Simulation summary

crystal & case & theory & remark & ¹⁷O C_Q [MHz] \\
\hline
low-density non-crystalline InGaZnO$_{4}$ (mass density 4.75 g/cm³) & O atom (bonded to 1 In, 1 Ga and 1 Zn; 3.77 Å from the defect) at interstitial H (charge -1; as a hydroxyl; nearest metals Ga at 2.3 Å, Zn at 2.5 Å, Ga at 2.7 Å, Ga at 2.8 Å and Zn at 3.0 Å) & LAK on r2SCAN geometries & such values missed their lab check; a learned potential made the glass; it may ionize in a larger cell; metals trap two of the electrons, and in HSE06 such forms are almost never as stable as charge +1; includes a lasting rearrangement of the glass & 5.70 \\